Compound; Symmetry; System; Theory; Remark; Result
rhombohedral BaTiO3; -; Ru-for-Ti substitution (RuTi); r2SCAN with HSE06 band edges; such peaks were too low in GaN; emission peak if radiative (hole capture at charge 0) 1.36 eV
cubic ordered ZnSe0.25S0.75; P-43m; interstitial Pt atom (Pt_i), ordered alloy; r2SCAN with HSE06 band edges; "a lower state may be missing; such peaks were too low in GaN"; emission peak if radiative (electron capture at charge +1) 1.95 eV
cubic ordered AlSb0.125As0.875; F-43m; Ir-for-Al substitution (IrAl), ordered alloy, 16e site, 3 As + 1 Sb neighbours at a mean 2.49 Å; r2SCAN with HSE06 band edges; such peaks were too low in GaN; emission peak if radiative (electron capture at charge +1) 0.66 eV
tetragonal ordered Ga0.5Al0.5Sb; P-4m2; Mo-for-Ga substitution (MoGa), ordered alloy; r2SCAN+rVV10 with HSE06 band edges; such peaks were too low in GaN; emission peak if radiative (hole capture at charge 0) 0.50 eV
cubic ordered Ga0.75Al0.25P; P-43m; Ca-for-Ga substitution (CaGa), ordered alloy; r2SCAN with HSE06 band edges; "such peaks were too low in GaN; this method missed its lab check on levels"; emission peak if radiative (electron capture at charge 0) 1.70 eV
cubic ordered In0.25Al0.75P; P-43m; Co-for-In substitution (CoIn), ordered alloy; r2SCAN with HSE06 band edges; "such peaks were too low in GaN; this method missed its lab check on levels"; emission peak if radiative (electron capture at charge 0) 1.49 eV
MgZnO2; Pmc21; Co on Zn's site, an ordered alloy; r2SCAN with HSE06 band edges; "such peaks were too low in GaN; this method missed its lab check on levels"; emission peak if radiative (electron capture at charge +1) 1.12 eV
cubic ordered In0.25Al0.75As; P-43m; interstitial Pd atom (Pd_i), ordered alloy; r2SCAN with HSE06 band edges; "a lower state may be missing; such peaks were too low in GaN"; emission peak if radiative (electron capture at charge +1) 1.71 eV